DFT results

| formula | case | theory | remark | result |
|---|---|---|---|---|
| Si dangling bond (backed by three O) with added H near the interface of SiO2 on Si(001) | 3.1 Å deep in a-SiO2, measured from interface 1 | r²SCAN | one site in one model; a lower structure may be missing; the same calculation in HSE06 missed its lab check | passivation reaction energy ΔEr (products minus reactants, H2 molecules as the atom reservoir, EF at mid-gap of Si) -1.96 eV |
| oxygen-vacancy–hydrogen complex near the interface of an amorphous HfO2 film on amorphous InGa3Zn2O8 | 5.8 Å deep in a-HfO2, measured from interface 1 | r²SCAN | one site in one model; a lower structure may be missing; the passivant doesn't stay bonded at the defect; not checked against measurements | ΔE_pass relative to H2 molecules, EF at mid-gap of a-InGa3Zn2O8 (negative = exothermic) -1.66 eV |
| O-deficient site (V_O) with 2 H added, close to the a-Al2O3/a-InGaZn4O7 interface | 1.0 Å deep in a-InGaZn4O7, measured from interface 1 | HISS | one site in one model; a lower structure may be missing; the passivant doesn't stay bonded at the defect; not checked against measurements | ΔE_pass relative to H2 molecules, EF at mid-gap of a-InGaZn4O7 (negative = exothermic) -2.98 eV |
| Hf_In-H complex near the amorphous Al2O3/bixbyite In2O3(001) interface | in bixbyite In2O3, 3.7 Å from interface 1 | r²SCAN | one site in one model; not checked against measurements | passivation energy (negative if exothermic) referenced to molecular H2, for EF at mid-gap in bixbyite In2O3 -0.61 eV |